## Mo (Im-3m), N-N pair (interstitial N), 108-site supercell
RPBE on rescaled r2SCAN geometries results
remark: not checked against measurements; the interaction reaches far, so further shells and periodic images may matter; only an order of magnitude, with no vibrational entropy
equilibrium log₁₀[c_pair/(c1 c2)] in dilute solution at 100 °C (c1 and c2 for unpaired atoms, all concentrations per host atom): 4.5
equilibrium log₁₀[c_pair/(c1 c2)] in dilute solution at 400 °C (c1 and c2 for unpaired atoms, all concentrations per host atom): 2.8